Computed values

bare Pt(111), dicarbonyl(methylcyclopentadienyl)(nitrosyl)molybdenum adsorbed, 1.07 nm² cell, gas at 10 Pa / transition-state theory on optB88-vdW//r2SCAN+rVV10 (remark: not checked against measurements; its electronic state is in doubt) / common logarithm of the fraction of sites occupied by the intact molecule at equilibrium at 250 °C, disregarding reactions 0.0
CNC(CH2)NC(ads) → CH2CNC(ads) + CN(ads) on Ru(0001) / rev-vdW-DF2 (remark: not checked against measurements) / ΔE_rxn (species adsorbed separately) 0.17 eV
reduced-density amorphous InGaZnO4 (ρ = 4.75 g cm⁻³), Ga atom (bonded to 4 O; 3.82 Å from the defect) at interstitial H (charge +1; as a hydroxyl; nearest metals Zn at 2.3 Å, Zn at 2.4 Å, In at 2.6 Å, Zn at 2.7 Å and Ga at 2.9 Å) / HSE06 on r2SCAN geometries (remark: such values missed their lab check; a learned potential made the glass) / ⁷¹Ga quadrupole coupling C_Q (eQV_zz/h) 18.5 MHz
gaseous Cr(PF3)3, name: tris(trifluorophosphine)chromium / PBE0-D3(BJ)//ωB97X-D3(BJ) (remark: not checked against measurements; a ground state's spin is unsure) / vertical IP 7.19 eV / adiabatic IE 6.02 eV / E(neutral) − E(anion) with both at the neutral equilibrium geometry 1.50 eV / EA_ad 1.86 eV / vertical photodetachment energy of the anion 2.26 eV
amorphous InGaZnO_x (In/Ga/Zn molar ratio 1/3/2), O atom (neighbours Ga at 1.89 Å (which has 4 O), Zn at 1.97 Å (4 O), Ga at 2.01 Å (5 O), In at 2.23 Å (5 O); 3.13 Å from the defect) at an O vacancy (charge +2; the missing O was bonded to 2 In and 1 Zn; nearest metals In at 2.2 Å, In at 2.5 Å, Zn at 2.7 Å, Ga at 3.4 Å and Ga at 3.5 Å) / r2SCAN (remark: not checked against measurements; a learned potential made the glass; includes a lasting rearrangement of the glass; without the cell's charged background, about 0.2 eV higher per unit of positive charge; with the core hole its sign may differ) / initial-state oxygen 1s core-electron binding energy minus its mean value in the film without defects 0.72 eV / defect-induced initial-state shift in the O 1s binding energy of the same atom 0.64 eV
the reaction AlH(CH3)2* → Al(CH3)2* + H* on Al/Sc-terminated Al3Sc(111) precovered with 16.4 Al per nm², 1.16 nm² cell / RPBE//rev-vdW-DF2 (remark: the barrier may be too high, as the path starts above the reactants' lowest state; counts from the reactant's rearranged layer; the clean surface was searched harder than the layer) / ΔEa,app (covered − clean), with gas-phase reference states 0.36 eV
junction of one Al-terminated and one Al2-terminated θ-CuAl2(110) electrode separated by a layer of O with an areal density of 8.2 atoms nm⁻², written bottom/top, parallel close-packed rows / LAK + Landauer transport (remark: the same calculation in r2SCAN missed its lab check on sharp joins of pure metals; an idealized interface) / specific resistance (resistance × area) 1.10 fΩ m² / ⟨R⟩, average electron reflection probability 49.2 % / Landauer conductance per unit cross-sectional area 0.4469 ×10¹⁵ S/m²
an isolated pair of neutral V and Sb atoms, lowest electronic state found, relative to the separate atoms / scalar-relativistic ωB97M-V (remark: not checked against measurements) / interatomic potential energy U(r) at r = 1.2 Å 73.74 eV / interatomic potential energy U(r) at r = 1.3 Å 48.37 eV / interatomic potential energy U(r) at r = 1.4 Å 31.78 eV / interatomic potential energy U(r) at r = 1.5 Å 20.67 eV / interatomic potential energy U(r) at r = 1.6 Å 13.25 eV / interatomic potential energy U(r) at r = 1.8 Å 4.717 eV
hydrogenated a-Si containing 10 atomic percent hydrogen (represented by H12Si108), reaction Si-H + HF → Si-F + H2 of one molecule with one Si-H bond, at one 1.49 Å bond picked for a low transition state, with the attacked Si bonded to H at 1.49, H at 1.49, Si at 2.30 and Si at 2.30 Å, and the leaving H to Si at 1.49 Å, the 2nd of 2 such / r2SCAN+rVV10 (remark: barely checked against measurements; a learned potential made the glass; other bonds change too; some cells of the glass have a lower form; probably about 0.2 eV too low, to judge by coupled cluster on molecules; the highest of 2 saddles) / TS energy (relative to the isolated molecule and bare glass) 1.04 eV
sapphire (Al2O3), C at the Al position, charge +2, spin 1/2, about C1 symmetry, nucleus: O with 3 Al at 1.86 to 2.02 Å, with the most spin / r2SCAN on HSE06 geometries (remark: in a test radical the isotropic part was over 25% off the all-electron value) / isotropic ¹⁷O HFCC -87.0 MHz / ¹⁷O anisotropic HFCC A_aniso (A∥ = A_iso + 2A_aniso) -105 MHz
non-crystalline SiO2, reaction Si-O + HBr → Si-Br + H-O of one molecule with one Si-O bond, one bond chosen as representative, 1.62 Å long, coordination 4 O at the attacked Si and 2 Si at the leaving O, angle at that O 128° / transition-state theory on r2SCAN+rVV10 (remark: not checked against measurements; a learned potential made the glass; rough, as the saddle's unstable mode wasn't resolved; no tunnelling or back reaction) / log10(A/s⁻¹) at 900 °C (ZPE term included in A) 12.3
gas-phase encounter complex of Al(CH3)3 and Si(NH2)4 leading to Al(CH3)2(NH2) and Si(CH3)(NH2)3, singlet; second reactant: a molecular model of an amino group; surface modeled: silicon nitride / ωB97X-D3(BJ) / Al-C bond length (bond that breaks during the reaction) 1.98 Å / Mayer bond order of the Al–C bond broken in the reaction 1.02 / Si-N bond length (bond that breaks during the reaction) 1.79 Å / Mayer bond order of the Si–N bond broken in the reaction 0.94 / d(Al–N) for the bond formed by the reaction 2.07 Å / bond order (Mayer) of the Al–N bond formed on going from reactants to products 0.51
Al (Fm-3m), Ni on Al's site at the intrinsic stacking fault on (111), relative to its site in the bulk / PBEsol on rescaled r2SCAN geometries (VASP) (remark: not checked against measurements) / site energy ΔE in a hexagonal (ABA) stacking environment, 1.2 Å from the central plane of the planar defect 0.073 eV / E_site at d = 3.5 Å from the fault center (cubic layer) 0.074 eV / E_site at d = 5.8 Å from the fault center (cubic layer) -0.044 eV
Si, Ti in an interstitial position, charge +1, spin 3/2, about Td symmetry, nucleus: Si with 4 Si at 2.36 Å, 6.1 Å from the atom with the most spin, mean of 24 alike / PBEsol on HSE06 geometries / N↑ − N↓ in the atom's Voronoi cell 0.010 electrons
H-decorated asymmetric Σ75 (3 -4 0)/(2 -11 10) grain boundary (52.2°) in bcc Mo, lowest configuration found in the search, areal density 5.37 solute atoms/nm² / PBEsol + Landauer transport (remark: the same calculation in r2SCAN missed its lab check on pure metals' clean boundaries; a lower structure may exist) / additional specific resistance due to the solute 0.062 fΩ m² / specific resistance (resistance × area) 0.969 fΩ m² / ⟨R⟩ for electrons impinging from the (3 -4 0) grain 54.4 % / ⟨R⟩ for electrons impinging from the (2 -11 10) grain 53.7 % / Landauer conductance per unit cross-sectional area 0.5583 ×10¹⁵ S/m²
cubic Al1 Li1 (Fd-3m), Al vacancy / r2SCAN / relaxation volume in a 108-site supercell -5.1 Å^3
ScPt2In (Fm-3m), r2SCAN structure / HSE06 + Boltzmann transport with a constant mean free path (remark: the same calculation in r2SCAN missed its lab check; the lattice has imaginary phonons at 295 K in one or more functionals) / low-field ordinary Hall constant at 295 K (positive if hole-like) 1.06 ×10⁻¹⁰ m³/C
wurtzite Al0.75Sc0.25N with Ca on 2.08% of the cation sites and Si on 2.08% of the cation sites, stress-free, one quasi-random Al34Sc12SiCaN48 cell, single domain / HSE06 (remark: the same calculation in r2SCAN+rVV10 missed its lab check) / piezoelectric modulus d33 14.0 pm/V / piezoelectric modulus d31 -5.3 pm/V / piezoelectric modulus d15 -2.9 pm/V / substrate-clamped piezoelectric response d33,f along c 8.65 pm/V
Ge(100)-(2×1):Cl with one Cl on each dimer atom, etch step (*Ge)GeCl3 + *Ge-Cl → *Ge-*Ge + GeCl4(g), where the two that stay were already bonded before the step (GeCl4 leaving, with a neighbour's Cl; once the site has reacted with 2 Cl2), simulation cell with a 1.28 nm² cross-section parallel to the surface / transition-state theory on HSE06-D3(BJ)//r2SCAN+rVV10 (remark: r2SCAN+rVV10 missed its lab check on barriers; includes the strain of a crowded layer) / decimal logarithm of the rate constant for surmounting the barrier (s⁻¹) at T = 25 °C 4.8 / decimal logarithm of the rate constant for surmounting the barrier (s⁻¹) at T = 250 °C 8.6 / decimal logarithm of the rate constant for surmounting the barrier (s⁻¹) at T = 600 °C 10.7
β-Si3N4(0001) with 6.0 NH2 and 6.0 NH per nm², C atom (in C5H13O2Si; bonded to 2 H and 2 C) of the adsorbed product of the step N-H* + Si(nPr)(OMe)3 → N-Si(nPr)(OMe)2* + MeOH, coverage 0.67 per nm² / HSE06 ΔSCF on r2SCAN+rVV10 geometries (remark: its lab check passed, but had no case like this; the product may have lower forms) / binding energy Eb of the carbon 1s level with respect to the vacuum level of the surface without adsorbates (calibrated to one measured line) 289.26 eV
free-standing ZrO2 slab (parent phase: polar orthorhombic Pca21, orientation: (101), cation layers: 8), polar axis: c, adsorbate: O as peroxide, atoms added per face per cell: 3, cell area: 37 Å² / r2SCAN on r2SCAN+rVV10 geometries (remark: not checked against measurements) / bulk energy of the parent phase with respect to monoclinic P21/c bulk 50.0 meV per cation / vacuum-level shift on going from the negatively to the positively polarised face -1.95 eV
bare W(110) slab, surface W atom (bonded to 10 W, and to 3 C of the adsorbate; 0.1 Å above the adsorbate-free surface's top heavy atom) beside intact adsorbed pyridine, 0.88 nm⁻² coverage / r2SCAN ΔSCF on r2SCAN+rVV10 geometries (remark: its lab check passed, but had no case like this) / W 4f7/2 BE (vs. EF, one-point calibration to experiment) 31.22 eV / XPS chemical shift of W 4f7/2 from the substrate component -0.17 eV / ΔBE_initial(W 4f7/2) vs. substrate peak -0.07 eV / screening component of the substrate-referenced tungsten 4f7/2 binding-energy shift -0.10 eV
In1 P1, phosphorus–indium divacancy, S = 1/2 center, net charge -1, symmetry ~C3v / r2SCAN on HSE06 geometries (remark: this charge is never the stable one) / net unpaired spin on all indium atoms combined 0.67 electrons / net unpaired spin on all phosphorus atoms combined 0.33 electrons
La interstitial in hydrogenated amorphous silicon (a-Si:H, 10 at.% H), defect charge +3, EF at mid-gap, mean over cells (lowest-energy site in each) / DD-PBE0 on r2SCAN geometries (remark: not checked against measurements; a learned potential made the glass; the glass settled further in some cells) / solution energy relative to an isolated La atom -4.81 eV
substitutional Si at the Ni site 4.2 Å below the Al/Ni-terminated NiAl(110) surface / RPBE on rescaled rev-vdW-DF2 geometries (remark: the same calculation in rev-vdW-DF2 missed its lab check on pure metals) / substitution energy of Si for Ni relative to solid Si and ferromagnetic bulk Ni 2.06 eV
h-BN (P63/mmc), Ir at the B position / DD-RSH-CAM (remark: spin-orbit coupling matters here, and is left out; less sure for a partly filled d or f shell) / (-/2-) level relative to the valence band maximum 5.39 eV / (-/2-) level's depth below the conduction band minimum 1.34 eV / (2-/3-) level relative to the valence band maximum 5.95 eV / (2-/3-) level's depth below the conduction band minimum 0.78 eV
gas-phase ligand exchange Ir(MeCp)(chd) + AlCl3 → Ir(chd)Cl + Al(MeCp)Cl2, chd: 1,3-cyclohexadiene / r2SCAN-D4//ωB97X-D3(BJ) (remark: not checked against measurements) / reaction enthalpy ΔHr (298 K) 136.0 kJ mol⁻¹
the gas-phase reaction Al(CH3)3 + SiH(NH2)3 → AlH(CH3)2 + Si(CH3)(NH2)3, second reactant: a molecular model of a hydride on nitride; surface modeled: silicon nitride / transition-state theory with Eckart tunneling on PBE0-D3(BJ)//ωB97X-D3(BJ) (remark: not checked against measurements; the pair has a much lower bound form, so the molecule may stay on the site instead; another of the model's groups binds in the highest saddle, which may lie too low) / log10 of the bimolecular rate constant in cm³/(molecule·s) at 100 °C (high-pressure limit) -20.8 / log10 of the bimolecular rate constant in cm³/(molecule·s) at 200 °C (high-pressure limit) -19.8 / log10 of the bimolecular rate constant in cm³/(molecule·s) at 300 °C (high-pressure limit) -19.2 / log10 of the bimolecular rate constant in cm³/(molecule·s) at 400 °C (high-pressure limit) -18.7
tetragonal La1 Pd1 Sb2 (P4/nmm), structure optimized with r2SCAN / r2SCAN + spin-orbit coupling (remark: without dispersion, so weakly bound layers or chains may lie too far apart) / product of bulk resistivity and electron mean free path for current along a, with constant mean free path 14.6 ×10⁻¹⁶ Ω m² / ρλ along the c axis at constant λ 69.3 ×10⁻¹⁶ Ω m² / ratio λ/⟨σ⟩ of mean free path to direction-averaged conductivity (constant λ) 19.8 ×10⁻¹⁶ Ω m²
H2O on the clean (11-20) surface of 4H-polytype SiC, coverage 0.93 per nm², reacted: split into OH (on Si) and H (on C), 1 O-H bond opened / r2SCAN+rVV10 (remark: this method missed its lab check; other products may be lower) / reaction energy for chemisorption from the gas, with reaction at the surface (negative = exothermic) -3.48 eV
bare TiN(100), reaction Ru(EtCp)(dmpd) → Ru(dmpd)* + EtCp* (Ru(EtCp)(dmpd) = (2,4-dimethylpentadienyl)(ethylcyclopentadienyl)ruthenium) at a full inhibitor layer of butanal (bound by butanal → C4H7O* + ½ H2; 5.6 per nm²), less one molecule per cell,, 1.78 nm² cell, gas at 10 Pa / transition-state theory on rev-vdW-DF2//r2SCAN+rVV10 (remark: not checked against measurements; a structure isn't fully relaxed; a surface atom is drawn up, over an unknown barrier; from a constrained structure, not a true saddle; its electronic state is in doubt; the final products' energy is unknown; with estimated vibrations) / base-10 logarithm of the per-site net rate in s⁻¹ at 150 °C, assuming no competing reactions -77.9 / base-10 logarithm of the per-site net rate in s⁻¹ at 250 °C, assuming no competing reactions -63.2 / base-10 logarithm of the per-site net rate in s⁻¹ at 350 °C, assuming no competing reactions -53.3
a-InGaO (In:Ga = 1:2), Ga atom (bonded to 4 O at 1.81 to 1.93 Å), undefected host, quenched structure no. 2 / r2SCAN (remark: such values missed their lab check; a learned potential made the glass) / ⁷¹Ga quadrupole coupling C_Q (eQV_zz/h) -22.8 MHz / electric-field-gradient (EFG) asymmetry η 0.66